Formula; Symmetry; Case; Functional; Mean outward shift of the defect site's first shell of neighbours [Å]; Largest shift of a host atom [Å]
GaIn₃Te₂Se₂; P3m1, no. 156; neutral indium-on-tellurium antisite defect (next to 3 Ga), 32-atom cell; PBE+D3(BJ); -0.110; 0.189
AlB₃P₂As₂; R3m, no. 160; neutral aluminum monovacancy, 32-atom cell; LDA; -0.282; 0.369
CuAu-ordered Ga₂PAs; P4̄m2, no. 115; neutral arsenic-on-phosphorus antisite defect, 32-atom cell; GGA-PBE; 0.070; 0.070
MoWSe₂Te₂; P3m1, no. 156; neutral molybdenum-on-tellurium antisite defect (next to 3 Mo), 24-atom cell; rev-vdW-DF2; -0.099; 0.114